Simulation summary

Hg3SeTe2(100) surface in I-4m2, No. 119, slab thickness = 6.8 Å by PBEsol => computed electronic band gap 0.6 eV
CaSb2O4 in C2/m, No. 12, two-dimensional (2D) nanosheet, number of layers: 1 by EV93 => computed electronic band gap 3.2 eV